Computed values

Fe₂Re₄O₁₆(O₂)·12H₂O (P1̄)
functional: r2SCAN+rVV10
bulk modulus B_0: 17 GPa

NbPt3Si (I4/mmm)
functional: DFT (r2SCAN)
formation enthalpy: -0.8 eV atom⁻¹

AlO(NO3) (P63/m), start: r²SCAN
functional: derived from DFT (r2SCAN)
energy gap E_g of the r²SCAN calculation used as input to G₀W₀: 3.82 eV

ordered ZnTe₀.₆Se₀.₄ (P4̄m2)
functional: r2SCAN+rVV10
volume: 26 Å^3/atom

Ta2Ru3 (Pnma)
functional: DFT (r2SCAN)
net magnetization: 0.0 μ_B/atom

Ni3Fe5AlCr3O15N (Cm)
functional: DFT (r2SCAN)
computed minimum direct energy gap: 1.23 eV

Cu2TaNiS4 (P-42m)
functional: r2SCAN+rVV10
volume: 20 Å^3/atom

S₆O₁₈ (P1̄)
functional: r2SCAN+D4
formation enthalpy: -1.1 eV atom⁻¹
measured: SO3 (phase not stated): formation enthalpy = -454.51 kJ/mol (298.15 K)

CaNi₅N₄ (P4/m)
functional: DFT (r2SCAN)
density ρ: 5.47 g cm⁻³
E_compound − E_competing phases: 362 meV/atom
cohesive energy: 4.32 eV atom⁻¹
electronic density of states at the Fermi level N(E_F): 0.53 per eV per atom

W4Fe2Ge (Cmmm)
functional: DFT (r2SCAN)
net magnetization: 0.0 μ_B/atom

CeVO₄ (P2₁/m)
functional: DFT (r2SCAN)
remark: the magnetic order is undecided
maximum local magnetic moment: 0.59 μB
J_s: 0.14 T
E(lowest non-FM order) − E(FM): 1 meV per magnetic atom

CaLu₆SnO₁₂ (R3)
functional: hybrid DFT (HSE06)
formation enthalpy: -3.3 eV atom⁻¹

ScNiAg3Bi3 (Pmm2), no spin
functional: r2SCAN+rVV10
formation enthalpy: -0.2 eV atom⁻¹

Sr₂ZnO₃ (Pnma)
functional: DFT (r2SCAN)
density ρ: 5.47 g cm⁻³
cohesive energy: 4.80 eV atom⁻¹

NiFeHTeO₆ (P2₁)
functional: r2SCAN+U
formation enthalpy: -1.3 eV atom⁻¹

CaMn₂P₂ (I4/mmm)
functional: r2SCAN+rVV10
volume: 18 Å^3/atom